Simulation summary

Compound	Symmetry	Theory	Result
tetragonal Ga<sub>2</sub>IrPdSr	P4/nmm, #129	PET-OMat-S (machine-learned potential)	VRH shear modulus G 16.27 GPa; isotropic Young's modulus in the Voigt–Reuss–Hill (VRH) scheme 46.13 GPa; single-crystal elastic constant C11 128.9 GPa; single-crystal elastic constant C12 59.20 GPa; single-crystal elastic constant C13 85.94 GPa; single-crystal elastic constant C33 124.3 GPa
InAl2Se3	C2/m	PET-OMAD-S+D3(BJ) (machine-learned potential)	VRH shear modulus G 16.06 GPa; isotropic Young's modulus in the Voigt–Reuss–Hill (VRH) scheme 41.21 GPa; highest zone-center phonon frequency of the computed cell 426.6 cm-1; Poisson's ratio ν<sub>H</sub> in the Hill approximation 0.283
tetragonal GaNi<sub>2</sub>Sc<sub>3</sub>	P4/mmm, #123	PET-OMat-S (machine-learned potential)	VRH shear modulus G 45.02 GPa; isotropic Young's modulus in the Voigt–Reuss–Hill (VRH) scheme 116.7 GPa; single-crystal elastic constant C11 150.0 GPa; single-crystal elastic constant C12 64.29 GPa; single-crystal elastic constant C13 75.08 GPa; single-crystal elastic constant C33 130.2 GPa
tetragonal AlInS<sub>4</sub>Sr	P4/nbm, #125	r2SCAN	VRH shear modulus G 20.38 GPa; isotropic Young's modulus in the Voigt–Reuss–Hill (VRH) scheme 51.58 GPa; single-crystal elastic constant C11 59.62 GPa; single-crystal elastic constant C12 19.58 GPa; single-crystal elastic constant C13 17.43 GPa; single-crystal elastic constant C33 113.3 GPa
orthorhombic MgS<sub>3</sub>Zn<sub>2</sub>	Cmc2<sub>1</sub>, #36	MACE-MPA-0 (machine-learned potential)	VRH shear modulus G 26.80 GPa; isotropic Young's modulus in the Voigt–Reuss–Hill (VRH) scheme 70.67 GPa; Poisson's ratio ν<sub>H</sub> in the Hill approximation 0.318; longitudinal wave speed c<sub>L</sub> in a polycrystal 5.537 km/s; polycrystalline shear wave velocity 2.858 km/s; θ<sub>D</sub>^el 344.3 K
Rb5KAsBi	P3m1	MACE-MPA-0 (machine-learned potential)	VRH shear modulus G 3.25 GPa; isotropic Young's modulus in the Voigt–Reuss–Hill (VRH) scheme 8.79 GPa; highest zone-center phonon frequency of the computed cell 105.2 cm-1; energy of mixing ΔE<sub>mix</sub> (reference states: K<sub>6</sub>AsBi and Rb<sub>6</sub>AsBi, both in space group P-6m2) 9.514 meV atom⁻¹; Poisson's ratio ν<sub>H</sub> in the Hill approximation 0.354; longitudinal wave speed c<sub>L</sub> in a polycrystal 2.091 km/s
monoclinic AlIn<sub>4</sub>P<sub>2</sub>Sb<sub>3</sub>	C2, #5	PET-MAD-S 1.6 (machine-learned potential)	VRH shear modulus G 25.90 GPa; isotropic Young's modulus in the Voigt–Reuss–Hill (VRH) scheme 66.75 GPa; Poisson's ratio ν<sub>H</sub> in the Hill approximation 0.288; empirical-model Hv 3.912 GPa; longitudinal wave speed c<sub>L</sub> in a polycrystal 4.124 km/s; polycrystalline shear wave velocity 2.249 km/s
tetragonal In<sub>2</sub>La<sub>4</sub>O	I4/mmm, #139	MACE-MPA-0 (machine-learned potential)	VRH shear modulus G 20.88 GPa; isotropic Young's modulus in the Voigt–Reuss–Hill (VRH) scheme 55.19 GPa; single-crystal elastic constant C11 86.83 GPa; single-crystal elastic constant C12 36.69 GPa; single-crystal elastic constant C13 35.07 GPa; single-crystal elastic constant C33 77.94 GPa
orthorhombic C<sub>7</sub>Ge<sub>6</sub>Hf	Imm2, #44	PET-OMAD-S (machine-learned potential)	VRH shear modulus G 96.94 GPa; isotropic Young's modulus in the Voigt–Reuss–Hill (VRH) scheme 244.2 GPa; highest zone-center phonon frequency of the computed cell 747.0 cm-1; Poisson's ratio ν<sub>H</sub> in the Hill approximation 0.259; longitudinal wave speed c<sub>L</sub> in a polycrystal 6.699 km/s; polycrystalline shear wave velocity 3.818 km/s
monoclinic Pb<sub>3</sub>S<sub>2</sub>Se	P2<sub>1</sub>/m, #11	MACE-MPA-0 (machine-learned potential)	VRH shear modulus G 22.65 GPa; isotropic Young's modulus in the Voigt–Reuss–Hill (VRH) scheme 58.63 GPa; Poisson's ratio ν<sub>H</sub> in the Hill approximation 0.294; longitudinal wave speed c<sub>L</sub> in a polycrystal 3.221 km/s; polycrystalline shear wave velocity 1.740 km/s; θ<sub>D</sub>^el 189.8 K
orthorhombic AlAs<sub>2</sub>In<sub>3</sub>P<sub>2</sub>	Fmm2, #42	SevenNet-0 (machine-learned potential)	VRH shear modulus G 24.52 GPa; isotropic Young's modulus in the Voigt–Reuss–Hill (VRH) scheme 64.13 GPa; Poisson's ratio ν<sub>H</sub> in the Hill approximation 0.308; empirical-model Hv 3.702 GPa; longitudinal wave speed c<sub>L</sub> in a polycrystal 4.375 km/s; polycrystalline shear wave velocity 2.305 km/s
tetragonal Fe<sub>8</sub>Sn	I4/mmm, #139	PET-OMat-S (machine-learned potential)	VRH shear modulus G 67.90 GPa; isotropic Young's modulus in the Voigt–Reuss–Hill (VRH) scheme 174.7 GPa; single-crystal elastic constant C11 281.9 GPa; single-crystal elastic constant C12 74.40 GPa; single-crystal elastic constant C13 104.2 GPa; single-crystal elastic constant C33 146.4 GPa
tetragonal ordered Sr<sub>0.8</sub>Ca<sub>0.2</sub>Te	I4/mmm, #139	MACE-MPA-0 (machine-learned potential)	VRH shear modulus G 22.15 GPa; isotropic Young's modulus in the Voigt–Reuss–Hill (VRH) scheme 54.88 GPa; single-crystal elastic constant C11 62.89 GPa; single-crystal elastic constant C12 29.45 GPa; single-crystal elastic constant C13 12.66 GPa; single-crystal elastic constant C33 79.99 GPa
tetragonal NiPdRh<sub>4</sub>Zn<sub>6</sub>	I4/mmm, #139	MACE-MPA-0 (machine-learned potential)	VRH shear modulus G 62.39 GPa; isotropic Young's modulus in the Voigt–Reuss–Hill (VRH) scheme 164.3 GPa; highest zone-center phonon frequency of the computed cell 219.4 cm-1; energy of mixing ΔE<sub>mix</sub> (reference states: Rh<sub>2</sub>PdZn<sub>3</sub> and Rh<sub>2</sub>NiZn<sub>3</sub>, both in space group P4/mmm) 10.37 meV atom⁻¹; Poisson's ratio ν<sub>H</sub> in the Hill approximation 0.317; longitudinal wave speed c<sub>L</sub> in a polycrystal 4.876 km/s
BaSr2LaIn4	I4/mmm	SevenNet-0 (machine-learned potential)	VRH shear modulus G 8.93 GPa; isotropic Young's modulus in the Voigt–Reuss–Hill (VRH) scheme 24.32 GPa; highest zone-center phonon frequency of the computed cell 95.39 cm-1; energy of mixing ΔE<sub>mix</sub> (reference states: Sr<sub>3</sub>LaIn<sub>4</sub> and Ba<sub>3</sub>LaIn<sub>4</sub>, both in space group P4/mmm) 3.720 meV atom⁻¹; Poisson's ratio ν<sub>H</sub> in the Hill approximation 0.361; longitudinal wave speed c<sub>L</sub> in a polycrystal 2.729 km/s
triclinic Bi<sub>3</sub>Cs<sub>6</sub>Sb<sub>3</sub>Sn<sub>2</sub>	P1, #1	PET-MAD-S 1.6 (machine-learned potential)	VRH shear modulus G 8.60 GPa; isotropic Young's modulus in the Voigt–Reuss–Hill (VRH) scheme 21.74 GPa; highest zone-center phonon frequency of the computed cell 148.3 cm-1; energy of mixing ΔE<sub>mix</sub> (reference states: Cs<sub>3</sub>SnSb<sub>3</sub> and Cs<sub>3</sub>SnBi<sub>3</sub>, both in space group Cm) -1.014 meV atom⁻¹; Poisson's ratio ν<sub>H</sub> in the Hill approximation 0.264; longitudinal wave speed c<sub>L</sub> in a polycrystal 2.285 km/s